DFT results

LAK on r2SCAN geometries gives an O atom (bonded to 3 In and 1 Ga; 3.64 Å from the defect) at interstitial H (charge -1; as a hydroxyl; nearest metals In at 2.5 Å, In at 2.7 Å, In at 2.7 Å, In at 2.7 Å and In at 2.8 Å) in amorphous In-Ga oxide (In:Ga = 2:1) (remark: such values missed their lab check; a learned potential made the glass; metals trap two of the electrons, and in HSE06 such forms are almost never as stable as charge +1; includes a lasting rearrangement of the glass; the sign means little, as η is near 1) a quadrupole coupling C_Q of ¹⁷O of -2.81 MHz.
HSE06 on r2SCAN geometries predicts that an O atom (bonded to 2 Ga; 3.11 Å from the defect) at interstitial H (charge -1; as a hydroxyl; nearest metals Ga at 2.6 Å, In at 2.7 Å, Ga at 2.8 Å, Ga at 3.1 Å and Ga at 3.2 Å) in amorphous In-Ga-O with In:Ga = 1:5 (remark: such values missed their lab check; a learned potential made the glass; metals trap two of the electrons, and in HSE06 such forms are almost never as stable as charge +1; includes a lasting rearrangement of the glass) has a quadrupole coupling C_Q of ¹⁷O of -7.58 MHz.
r2SCAN predicts that an O atom (bonded to 3 Ga; 2.70 Å from the defect) at interstitial H (charge -1; as H on metal; nearest metals Ga at 1.8 Å, In at 2.1 Å, Ga at 2.5 Å, Zn at 2.6 Å and Ga at 2.6 Å) in a-InGaZnO (In:Ga:Zn = 1:3:2) (remark: such values missed their lab check; a learned potential made the glass; usually not the lowest form at this charge) has a quadrupole coupling C_Q of ¹⁷O of 5.99 MHz and a field-gradient asymmetry η of 0.32.
r2SCAN predicts that an O atom (bonded to 1 In and 2 Ga at 1.83 to 2.20 Å) in amorphous In-Ga oxide (In:Ga = 1:2) (defect-free, quenched sample 7) (remark: such values missed their lab check; a learned potential made the glass) has a quadrupole coupling C_Q of ¹⁷O of 5.40 MHz and a field-gradient asymmetry η of 0.42.
LAK on r2SCAN geometries gives an O atom (bonded to 1 In, 1 Ga and 1 Zn; 2.77 Å from the defect) at an O vacancy (charge +2; the missing O was bonded to 1 In and 2 Ga; nearest metals Ga at 2.0 Å, In at 2.6 Å, Zn at 2.8 Å, Ga at 2.8 Å and Ga at 3.2 Å) in amorphous InGaZnO₄ with a low mass density of 5.24 g cm⁻³ (remark: such values missed their lab check; a learned potential made the glass; includes a lasting rearrangement of the glass) a quadrupole coupling C_Q of ¹⁷O of 4.80 MHz.
HSE06 on r2SCAN geometries predicts that an O atom (bonded to 2 In and 2 Ga; 3.72 Å from the defect) at an O vacancy (charge 0; the missing O was bonded to 1 In and 2 Ga; nearest metals Ga at 1.6 Å, Ga at 1.6 Å, In at 2.3 Å, Ga at 3.5 Å and Ga at 3.8 Å) in a-InGaZnO (In:Ga:Zn = 2:3:1) (remark: such values missed their lab check; a learned potential made the glass) has a quadrupole coupling C_Q of ¹⁷O of 2.81 MHz.
HSE06 on r2SCAN geometries gives an O atom (bonded to 3 Ga; 2.86 Å from the defect) (the higher in coupling of 2 such) at interstitial H (charge +1; as a hydroxyl; nearest metals Ga at 2.3 Å, Ga at 2.4 Å, Ga at 2.4 Å, Ga at 2.5 Å and Ga at 2.9 Å) in amorphous-phase Ga₂O₃ (remark: such values missed their lab check; a learned potential made the glass) a quadrupole coupling C_Q of ¹⁷O of 5.58 MHz.
LAK on r2SCAN geometries predicts that an O atom (bonded to 2 In and 1 Ga; to 3 In and 1 Ga without the defect; 2.73 Å from the defect) at an O vacancy holding two H (charge 0; as two H on metals; the missing O was bonded to 3 In and 1 Ga; nearest metals In at 2.1 Å, Ga at 2.2 Å, In at 2.4 Å, In at 2.4 Å and Ga at 3.7 Å) in a-InGaZnO (In:Ga:Zn = 3:2:1) (remark: such values missed their lab check; a learned potential made the glass) has a quadrupole coupling C_Q of ¹⁷O of 3.88 MHz.
HSE06 on r2SCAN geometries gives an O atom (bonded to 1 Ga and 2 Zn; 3.01 Å from the defect) at an O vacancy holding one H (charge +1; as H on metal; the missing O was bonded to 1 Ga and 3 Zn; nearest metals Zn at 1.7 Å, Zn at 2.1 Å, Zn at 2.2 Å, Ga at 3.0 Å and Zn at 3.4 Å) in amorphous Ga-Zn-O with Ga:Zn = 1:5 (remark: such values missed their lab check; a learned potential made the glass) a quadrupole coupling C_Q of ¹⁷O of -4.79 MHz.
r2SCAN predicts that an O atom (bonded to 2 In and 2 Ga; 3.28 Å from the defect) at interstitial H (charge -1; as a hydroxyl; nearest metals Ga at 2.3 Å, Ga at 2.6 Å, In at 2.6 Å, In at 2.9 Å and Ga at 3.1 Å) in amorphous In-Ga-O with In:Ga = 1:1 (remark: such values missed their lab check; a learned potential made the glass; metals trap two of the electrons, and in HSE06 such forms are almost never as stable as charge +1; includes a lasting rearrangement of the glass) has a quadrupole coupling C_Q of ¹⁷O of -3.26 MHz and a field-gradient asymmetry η of 0.41.
r2SCAN gives an O atom (bonded to 2 In and 2 Zn; 3.16 Å from the defect) at an O vacancy holding one H (charge +1; as H on metal; the missing O was bonded to 1 In and 3 Zn; nearest metals Zn at 1.7 Å, Zn at 2.2 Å, In at 2.2 Å, Zn at 2.5 Å and Zn at 3.2 Å) in amorphous In-Zn oxide (In:Zn = 1:3) (remark: such values missed their lab check; a learned potential made the glass) a quadrupole coupling C_Q of ¹⁷O of -1.42 MHz and a field-gradient asymmetry η of 0.51.
r2SCAN gives an O atom (bonded to 1 In and 2 Zn at 1.94 to 2.14 Å) in amorphous In-Zn-O with In:Zn = 1:5 (defect-free, quenched sample 5) (remark: such values missed their lab check; a learned potential made the glass) a quadrupole coupling C_Q of ¹⁷O of 3.92 MHz and a field-gradient asymmetry η of 0.30.